First-principles data

Calculations on AlSi4C4N (No. 36) with DFT (r2SCAN) yield an elastic shear modulus of 183 GPa and a Young's modulus of 432 GPa.

With DFT (r2SCAN), we obtain for Ta2Zn2NaF15 (No. 13) an elastic shear modulus of 10 GPa and a Young's modulus of 24 GPa.

With DFT (r2SCAN), we obtain for Na2La2AlV2O10 (I4/mmm) an elastic shear modulus of 79 GPa and a Young's modulus of 201 GPa.

With DFT (r2SCAN), we obtain for Zn2MgTe2Se (No. 156) an elastic shear modulus of 22 GPa and a Young's modulus of 57 GPa.